Calculated properties

* InSbSe3, sheet: r2SCAN+D3(BJ) (remark: doubtful) electron affinity 5.05 eV
* ordered Mg0.5Zn0.5O(11-20) in P3m1, thickness t = 9.8 Å: DFT (LDA) electron affinity 4.05 eV
* NaI, (110) film, roughly 11 Å in thickness, outermost Na sites occupied by Rb: PBEsol+D3(BJ) electron affinity 0.47 eV
* MgHg2Zn3O6(100) in C2, thickness t = 5.1 Å: DFT-PBEsol electron affinity 4.17 eV
* SnPtS2Se2 in Pm, sheet, 2L: r2SCAN+rVV10 (remark: doubtful) electron affinity 4.57 eV
* CoAuC2Se2(010) in Pc, thickness t = 5.6 Å: r2SCAN+rVV10 electron affinity 4.47 eV
* Sr2PbSn3O6, sheet: DFT-PBE (remark: doubtful) electron affinity 0.99 eV
* alpha-Ga2O3(0001) in R-3c, thickness t = 9.0 Å: DFT-r2SCAN electron affinity 3.53 eV; vs experiment: Ga2O3 (C2/m): electron affinity = 4 eV (approximate)
* SnGeSi(001) in C2/m, 16.0 Å layer with hydrogen surface passivation: DFT-PBE electron affinity 3.78 eV
* Cd2PCl(11-20) in R3m, thickness t = 6.5 Å: revPBE+D3 electron affinity 3.54 eV
* hexagonal La2O3(0001) in P-3m1, thickness t = 6.2 Å: DFT-PBE electron affinity 1.76 eV; vs experiment: La2O3 (P-3m1): electron affinity = 1.9 eV
* ordered Cd0.5Hg0.5Te(110) in Pmc21, thickness t = 4.0 Å: DFT-HSE06 electron affinity 3.66 eV
* PbSiGe2(100) in Pmn21, thickness t = 4.2 Å: DFT-PBE electron affinity 3.94 eV
* Sn(0001) in P63/mmc, 7.5 Å layer with hydrogen surface passivation: DFT-PBE electron affinity 4.63 eV
* GeBi2Te4 in R-3m, sheet, 2 layers: rVV10 electron affinity 4.46 eV
* ZrGeTe4(110) in Cmc21, thickness t = 7.7 Å: DFT (LDA) electron affinity 4.57 eV